gaseous BCl2(NiPr2) (name: dichloro(diisopropylamino)borane) was studied in ωB97M-V//ωB97X-D3(BJ) (remark: not checked against measurements; the ion is at best metastable), where its anion vertical electron detachment energy (VEDE) equals 1.33 eV.
An O atom (bonded to 1 In and 3 Ga at 1.88 to 2.45 Å) in amorphous In-Ga-Zn oxide (In:Ga:Zn = 1:4:1) (defect-free, quenched sample 7) was studied in HSE06 on r2SCAN geometries (remark: such values missed their lab check; a learned potential made the glass), where its ¹⁷O C_Q equals -3.39 MHz.
the Cr(001)/w-AlN(0001)/Cr(001) capacitor in short circuit (single-domain film of 8 cation layers, sharp interfaces, bcc Cr electrodes strained to the film lattice) was studied in spin-polarized r2SCAN+rVV10 on geometries relaxed without spin (remark: the same calculation in HSE06 missed its lab check; sensitive to spin), where its electron Schottky barrier height with polarization pointing away from the interface equals 2.58 eV, its EC − EF at the interface that the polarisation points towards equals 2.42 eV, its hole Schottky barrier height with polarization pointing away from the interface equals 2.35 eV and its Schottky barrier for holes ΦBp (P toward the contact) equals 2.51 eV.
Within HSE06 on r2SCAN geometries, an extra Ge atom in organosilicate glass (SiCOH) with one methyl group to each Si (charge 0, mean over cells' lowest sites) (remark: not checked against measurements; the glass is a bond-switching model) is found to have an E_sol vs. isolated Ge atom of -1.68 eV.